Relaxed structures from a DFT study of antisite disorder in CoSi2 (Fm-3m); long-range order parameter 0.50, where 1 is ordered and 0 random, begun with parallel moments

They can include metastable forms, forms that only their symmetry keeps from distorting, and reference structures, such as a clean host or a free molecule. Many lattices were held, and may come from another functional. Learned potentials proposed many of the starting structures, and made any amorphous part.

A periodic cell (69 Co and 138 Si atoms, net moment 2.3 μB), relaxed in PBEsol with the lattice free:
207
Lattice="7.93 8.2204 -5.1385 -10.8867 8.4046 -2.7642 0.1027 8.3133 13.138" pbc="T T T"
Si -1.832 15.208 -6.83
Co 0.978 12.298 -6.175
Co -3.156 14.104 -5.46
Co -0.992 10.724 -5.133
Si 2.059 13.609 -4.391
Si -1.621 14.905 -4.156
Si 6.486 9.594 -4.133
Si 0.012 12.318 -4.114
Si -4.566 15.344 -4.14
Si 6.391 6.951 -4.026
Si 3.954 9.925 -3.898
Si -4.334 12.889 -3.921
Si -4.448 9.375 -3.784
Co 3.841 12.337 -3.809
Si -7.038 12.451 -3.843
Si -1.773 9.104 -3.708
Si 0.561 9.9 -3.687
Co -2.144 12.719 -3.524
Co -8.356 10.97 -2.767
Co -0.033 13.978 -2.751
Co -5.899 14.088 -2.756
Co 5.106 8.388 -2.694
Co 2.537 5.441 -2.611
Co -0.945 16.393 -2.561
Si -3.155 16.537 -2.601
Co -5.685 8.048 -2.457
Si 2.33 11.18 -2.545
Co -0.203 8.274 -2.308
Si -3.274 11.098 -2.263
Si -6.451 10.132 -1.886
Si -2.071 14.228 -1.79
Si -6.298 6.065 -1.665
Si -9.6 9.522 -1.597
Si 4.093 12.999 -1.636
Si 6.608 9.571 -1.49
Si -1.145 3.898 -1.359
Si 3.791 6.922 -1.44
Si -4.534 18.014 -1.409
Si 1.28 3.951 -1.348
Si 1.028 12.657 -1.284
Si -1.614 6.661 -1.24
Si 1.202 6.738 -1.175
Si 3.718 9.478 -1.186
Si -1.596 9.666 -1.166
Co -1.271 12.075 -1.187
Co -6.937 12.325 -1.201
Si 1.069 15.188 -1.227
Si -1.465 18.15 -1.228
Si -7.607 8.073 -1.064
Si -4.749 13.18 -1.097
Si -4.585 4.05 -1.008
Si -4.261 8.876 -0.967
Si 1.23 9.282 -0.991
Co -4.25 6.509 -0.83
Co -2.78 2.746 -0.36
Co -4.939 10.979 -0.373
Si 5.164 11.062 -0.177
Co 2.657 13.887 -0.123
Co 0.013 16.803 -0.077
Si -8.007 13.82 0.019
Co -0.048 5.297 0.082
Co -3.009 13.965 0.136
Co 2.623 8.012 0.188
Si 0.075 10.938 0.229
Co -2.525 8.195 0.299
Co -5.481 17.104 0.378
Si -6.552 9.774 0.723
Si -9.552 9.717 0.871
Si -1.375 12.727 0.986
Si -1.337 15.309 1.022
Si 4.029 15.278 0.968
Si -3.703 18.36 0.95
Si -1.82 4.22 1.082
Co -4.937 7.916 1.111
Si -6.381 12.273 1.072
Si -4.024 15.61 1.074
Si 1.573 4.079 1.245
Si -7.118 7.437 1.205
Si -3.733 12.146 1.197
Si 1.274 6.654 1.349
Si 4.632 7.492 1.316
Co 4.039 9.758 1.276
Si 1.387 12.661 1.299
Si 1.311 15.299 1.262
Si -1.232 18.004 1.328
Si -1.368 20.418 1.299
Si -3.469 6.303 1.437
Si -3.776 9.798 1.444
Si 3.945 12.504 1.359
Si -6.422 15.353 1.427
Si 1.379 17.956 1.441
Si -1.142 6.785 1.463
Si -4.147 20.746 1.541
Si -1.194 9.442 1.627
Si 7.322 11.788 1.68
Si 1.734 9.458 1.871
Si -8.937 12.907 2.037
Co -8.014 10.765 2.098
Co -4.886 13.798 2.168
Co -2.471 22.049 2.235
Co -5.401 18.993 2.325
Co -0.182 13.941 2.445
Si -0.201 3.179 2.522
Co 5.729 13.351 2.563
Co 2.548 11.398 2.715
Co 2.736 16.472 2.656
Si -2.689 16.768 2.719
Co 2.85 7.639 2.807
Co 0.137 8.014 2.802
Co -6.336 8.874 2.906
Co -0.08 19.224 2.864
Co -6.89 12.798 3.28
Si 4.607 15.254 3.28
Si -1.531 12.133 3.391
Si -4.434 7.392 3.482
Si -6.536 15.061 3.741
Si -4.403 9.851 3.799
Si -4.058 12.43 3.779
Co -8.868 14.671 3.831
Si -3.979 15.07 3.848
Si -6.46 17.698 3.772
Si 3.674 9.85 3.883
Si 4.206 12.365 3.913
Si 1.31 12.785 3.851
Si -1.295 15.2 3.921
Si 1.305 15.204 3.926
Co -3.918 20.639 3.934
Si -1.431 4.567 4.022
Si 1.245 17.779 4.046
Si -1.581 20.713 4.031
Si -7.003 10.646 4.128
Co -9.198 12.1 4.108
Co 6.659 15.314 4.093
Si -3.997 18.294 4.09
Si -0.969 9.595 4.15
Si 3.727 17.807 4.175
Co 1.536 9.371 4.268
Si -1.314 18.041 4.29
Si 1.114 20.636 4.343
Si -1.275 6.986 4.363
Si 1.299 7.021 4.472
Co -2.877 8.506 4.745
Co -0.047 11.473 4.949
Si -7.64 13.427 5.23
Co -5.287 16.399 5.172
Si -2.528 13.677 5.323
Co -0.277 22.149 5.306
Co -5.257 11.31 5.357
Co -0.09 16.401 5.39
Co -0.072 5.426 5.539
Co 2.426 19.121 5.458
Si 5.23 15.992 5.635
Si 3.321 13.782 5.704
Co -2.664 19.208 5.711
Si 2.365 8.382 6.132
Si -4.091 21.107 6.128
Si 0.705 9.975 6.317
Si -9.073 15.283 6.278
Si -3.913 9.676 6.364
Si 1.401 12.474 6.451
Si 7.03 14.616 6.454
Si -6.604 17.792 6.527
Co -1.516 9.816 6.563
Si 4.756 12.014 6.605
Si -4.07 15.048 6.598
Si -4.064 17.675 6.63
Si 3.919 17.799 6.609
Co -1.67 7.366 6.695
Si -1.216 12.181 6.675
Si -6.553 15.16 6.738
Si 1.309 15.193 6.678
Si -1.595 17.488 6.686
Si -4.024 12.447 6.832
Si 0.846 18.162 6.77
Si -1.461 20.909 6.813
Co 3.524 15.577 6.943
Si -6.531 12.33 6.965
Si -1.389 15.089 7.037
Co 0.59 8.179 7.643
Si -0.022 5.936 7.732
Co 5.182 13.931 7.663
Co -7.996 16.593 7.746
Si -5.3 19.575 7.748
Si 2.937 10.917 7.796
Co 0.106 13.632 7.849
Co 7.902 16.462 7.794
Co -5.273 13.822 8.139
Co -3.024 16.318 8.066
Si -2.578 10.888 8.185
Si 2.293 16.842 8.286
Si -0.929 9.268 8.842
Si -9.34 15.227 8.945
Co -6.551 18.177 8.951
Si 1.56 9.484 9.203
Si 1.407 12.38 9.206
Si 4.078 12.615 9.194
Co -6.779 15.215 9.176
Si 3.946 15.157 9.152
Si -1.299 12.596 9.348
Si -4.182 12.331 9.447
Co -1.472 14.974 9.486
Si 0.921 15.037 9.462
Si -3.889 14.967 9.781
Co 0.131 10.873 10.296
Co -2.796 13.287 10.912
Si -1.278 9.649 11.609
Si 1.493 9.566 11.711

A periodic cell (69 Co and 138 Si atoms, net moment 2.9 μB), relaxed in PBEsol with the lattice free:
207
Lattice="11.0705 -2.6809 8.2095 2.7187 13.2919 0.0315 -5.3508 2.6724 13.4363" pbc="T T T"
Co 0.541 1.243 0.442
Si 1.552 6.432 1.093
Si 1.336 3.921 1.263
Si 4.377 12.335 1.491
Si 2.228 1.429 1.802
Co 0.205 2.539 2.598
Co 2.761 5.214 2.578
Si 2.653 10.292 2.834
Si 3.782 0.882 3.764
Co -1.45 1.171 3.872
Si 4.159 11.958 3.912
Si 1.363 3.875 3.981
Si 1.287 1.298 4.107
Si 1.737 6.442 4.143
Si 3.836 4.126 4.222
Si 6.923 9.223 4.191
Si 1.301 12.013 4.162
Si 4.433 8.613 4.33
Co 4.408 6.238 4.44
Si 1.335 9.202 4.525
Si 6.911 11.901 4.475
Co 6.892 6.86 4.7
Co 5.303 10.482 5.21
Co 0.088 5.195 5.315
Co 2.803 13.167 5.342
Si 5.017 2.405 5.417
Co 2.765 2.474 5.399
Co 5.585 0.269 5.536
Si 8.09 3.11 5.635
Co 2.754 7.847 5.569
Si 6.351 4.965 5.661
Co 8.235 8.459 5.964
Si -1.24 1.356 6.42
Si 4.208 11.907 6.505
Si 1.335 1.228 6.624
Co -1.305 3.805 6.61
Co 4.464 4.224 6.568
Si 1.475 11.728 6.639
Si 1.488 3.883 6.672
Si 1.404 6.43 6.674
Si -1.25 6.429 6.775
Si 4.24 6.497 6.803
Co 1.449 9.445 6.845
Si 3.919 9.414 6.763
Si 6.69 -1.256 6.857
Si 9.668 1.346 6.896
Si 6.527 9.6 6.938
Si 3.76 0.907 6.97
Si 6.967 1.323 7.037
Si 6.861 6.944 7.013
Si -0.819 9.225 6.959
Si 9.975 9.263 6.976
Co 6.519 11.98 6.97
Si 9.876 4.128 7.065
Si 9.231 6.706 7.12
Si 6.324 3.528 7.71
Co 0.092 2.44 8.03
Si -0.012 13.081 7.996
Co 2.705 5.231 8.142
Co 11.06 7.533 8.061
Co 0.259 7.575 8.143
Co 2.811 7.81 8.072
Co 8.396 10.402 8.073
Co 8.234 -0.063 8.213
Co 5.357 8.048 8.22
Si 13.531 9.963 8.243
Co 10.953 2.617 8.284
Co 8.034 5.115 8.261
Co 2.928 10.971 8.251
Si 4.757 12.134 8.785
Si 4.405 4.118 9.138
Si -1.608 11.515 9.145
Si 7.135 12.013 9.092
Si 1.706 1.226 9.157
Si 4.301 1.52 9.245
Si -1.323 3.767 9.224
Si 1.43 3.805 9.23
Si 1.404 9.35 9.175
Co -1.08 9.298 9.317
Si -1.315 1.254 9.358
Si 12.409 6.316 9.369
Si -1.228 6.522 9.394
Si 9.611 9.012 9.399
Si 4.144 9.468 9.434
Si 9.529 6.417 9.549
Si 6.961 9.187 9.522
Si 9.755 1.239 9.594
Si 9.536 3.817 9.564
Co 4.173 6.479 9.592
Si 6.679 6.632 9.602
Si 9.539 11.929 9.56
Si 9.636 -1.218 9.683
Si 7.045 1.194 9.728
Si 1.661 6.553 9.678
Si 12.11 8.803 9.66
Si 1.654 12.075 9.709
Si 7.036 3.91 9.98
Si -2.792 8.172 10.332
Co 5.333 0.06 10.589
Co -2.608 2.544 10.725
Co 8.31 7.846 10.739
Co 2.869 8.179 10.655
Si 5.692 10.896 10.759
Co 8.409 2.436 10.942
Si 3.008 2.822 10.887
Si 0.232 5.006 10.913
Co 5.524 5.207 10.929
Si 0.055 10.468 10.896
Si 10.928 10.565 10.928
Si 11.088 5.119 11.045
Si 3.147 13.607 10.973
Si -3.923 4.031 11.87
Si -1.292 6.566 11.973
Si 4.293 9.332 12.04
Co 6.816 9.39 11.981
Si -1.139 14.402 12.027
Si -1.426 3.889 12.125
Co 1.507 6.49 12.056
Si 4.01 6.651 12.051
Co 9.481 11.777 12.098
Si 9.759 0.996 12.241
Co 6.944 1.117 12.24
Si -1.277 1.386 12.198
Co 6.995 6.521 12.194
Si 9.558 6.728 12.241
Si -1.522 9.112 12.155
Si 1.715 9.256 12.21
Si 9.589 3.64 12.348
Si 9.291 9.286 12.264
Si 1.516 12.044 12.318
Si 7.164 11.994 12.33
Si 4.388 12.121 12.344
Si 4.522 1.288 12.362
Co 7.074 3.894 12.367
Si -1.098 11.999 12.387
Si 1.88 1.451 12.501
Si 4.574 4.062 12.54
Si 1.904 4.252 12.475
Co -2.676 5.333 13.253
Co 5.455 7.952 13.347
Si 0.179 7.74 13.411
Co 2.984 10.802 13.429
Co 8.251 -0.222 13.527
Co 10.874 8.027 13.529
Si 0.208 2.822 13.594
Co -2.36 10.598 13.587
Si 8.287 5.265 13.669
Co 8.004 10.45 13.748
Co 5.751 13.301 13.73
Co 0.256 13.439 13.705
Co 5.715 2.588 13.753
Co 3.166 5.319 13.866
Co 1.474 9.102 14.526
Co 6.81 6.547 14.642
Si 4.014 9.207 14.552
Si -1.417 6.433 14.731
Si 9.513 11.854 14.691
Si 9.481 9.199 14.824
Si 7.155 1.248 14.895
Si 1.986 6.859 14.881
Si 6.905 8.866 14.9
Si -0.993 11.869 14.941
Si 4.264 11.98 14.949
Si 4.396 1.311 15.035
Co 7.086 3.972 15.036
Si -1.094 9.3 14.989
Si 1.637 11.933 14.962
Si 6.981 11.976 15.034
Si 1.747 1.312 15.092
Co -0.884 4.126 15.084
Si 1.694 4.098 15.098
Si 4.614 4.072 15.123
Si 4.515 6.731 15.054
Si 1.579 14.773 15.2
Co 0.366 10.53 16.198
Co 5.697 -0.147 16.327
Co 8.498 2.479 16.319
Co 3.091 8.271 16.296
Co 3 2.723 16.384
Si 0.277 5.627 16.373
Si 8.026 7.06 16.363
Co 2.984 13.362 16.366
Si 0.788 8.239 16.539
Si 5.383 10.182 16.453
Co 5.78 5.522 16.599
Co 7.166 9.102 17.347
Si 7.048 3.777 17.411
Si 4.488 1.403 17.54
Si 7.063 1.212 17.59
Si 4.245 6.919 17.613
Si 7.296 11.488 17.566
Si 9.802 11.901 17.645
Si 1.522 1.462 17.711
Si 1.756 4.078 17.686
Si 4.414 4.069 17.673
Si 4.179 12.027 17.746
Si 3.763 9.445 18.079
Si 6.533 7.024 18.167
Co 5.713 2.707 18.933
Co 8.762 10.289 18.914
Si 5.959 13.249 18.994
Co 5.362 8.422 19.277
Si 7.411 8.836 20.103
Si 7.121 11.329 20.064
Si 6.98 4.088 20.315
Co 7.227 6.492 20.256
Si 4.507 1.491 20.474
